Pb5SnSe3Te3 (No. 156) by revTPSS (remark: doubtful) → average electron effective mass 0.13 m0
RbCdCl3 (rubidium cadmium chloride) (No. 194) by r2SCAN → average electron effective mass 0.43 m0
Mg2Cd2STe3 (No. 8) by WC → average electron effective mass 0.14 m0
Cs2Li4BiSb (No. 25) by r2SCAN → average electron effective mass 0.22 m0
GeAlSbSe (No. 156) by LDA → average electron effective mass 0.11 m0
Lu2MoO6 (No. 121) by r2SCAN → average electron effective mass 2.64 m0
Zn7S3Te4 (No. 44) by PBEsol → average electron effective mass 0.11 m0
Ca2Hf3O8 (No. 12) by r2SCAN → average electron effective mass 0.97 m0
ordered MgTe0.2Se0.8 (No. 71) by MGGAC (remark: doubtful) → average electron effective mass 0.32 m0
In2S2Se (I41md) by AK13 → average electron effective mass 0.63 m0
Cd2InGa3O8 (No. 166) by r2SCAN → average electron effective mass 0.22 m0
ScNaTe2 (No. 160) by PBEsol → average electron effective mass 0.70 m0
InGaAlAs3 (No. 20) by r2SCAN → average electron effective mass 0.07 m0
LiIrS2 (P-3m1) by HISS → average electron effective mass 0.53 m0
SrCaGe (F-43m) by HSE06 → average electron effective mass 0.46 m0
CaBi2SO3 (No. 8) by LDA → average electron effective mass 0.38 m0
SrGeP2 (No. 122) by PBEsol → average electron effective mass 0.37 m0
Cs2TeCl4Br2 (I4/mmm) by PBEsol → average electron effective mass 0.52 m0
MgHg2Zn3S6 (No. 156) by PBEsol → average electron effective mass 0.12 m0
Pb3ZnSe4 (No. 38) by HSE06 → average electron effective mass 0.22 m0
NaRhTe2 (No. 166) by r2SCAN (remark: doubtful) → average electron effective mass 0.41 m0
Zn2HfO4 (No. 65) by MS2 → average electron effective mass 0.30 m0
SrYAgSe3 (Cmcm) by PBEsol → average electron effective mass 0.73 m0
KAgSnCl6 (No. 149) by TASK → average electron effective mass 2.33 m0